Computed values

* clean (0001) facet of Ru, reaction Ru(EtCp)2 → C14H17Ru* + H* (by C-H scission; Ru(EtCp)2 = bis(ethylcyclopentadienyl)ruthenium) at a full inhibitor layer of hexamethyldisilazane (bound by SiMe3(NHSiMe3) → Si2C6H18N* + ½ H2; 1.9 per nm²), less one molecule per cell,, A = 1.57 nm² per cell: r²SCAN+rVV10 (remark: other bonds change too) Bader charge of the reacting Ru atom at the transition state 0.08 e, Bader charge of the reacting C atom at the transition state -0.34 e, Bader charge of the reacting H atom at the transition state -0.04 e